Simulation summary

With r2SCAN, we obtain for Ga3LuO6 (space group #8) an electron effective mass of 0.29 m₀.
Calculations on RuPdNi2Ge4 (space group Pm) (+0.5% biaxial strain in the (001) plane) with BLYP yield an electronic DOS in a window of about ±0.2 eV centered on the Fermi energy of 0.531 states/eV per atom, a strain energy of 0.435 meV atom⁻¹ and an average in-plane stress (tensile positive) of 0.779 GPa.
With PET-OMat-S (machine-learned potential), we obtain for CrMn2ScN (space group P4/mmm) a ΔH_f of -0.29 eV/atom.
With PBE, we obtain for Co2GdSi2 (space group #139) (uniaxial [001] strain of -1.2%) an average volume per atom of 14.8 Å^3/atom.